Computed values

- am-InGaZnO4, O atom (neighbours Ga at 1.86 Å (which has 4 O), Zn at 1.99 Å (4 O), In at 2.14 Å (6 O); 2.71 Å from the defect) at an O vacancy (charge 0; the missing O was bonded to 3 In and 1 Zn; nearest metals In at 1.5 Å, In at 2.0 Å, In at 2.4 Å, Zn at 2.5 Å and Zn at 3.1 Å): r2SCAN with a full core hole (remark: such values missed their lab check; a learned potential made the glass) ΔE_onset (O K-edge XAS, relative to the same atom without the defect) -0.12 eV, O K-edge XAS centroid shift vs. the same atom in the defect-free structure -0.16 eV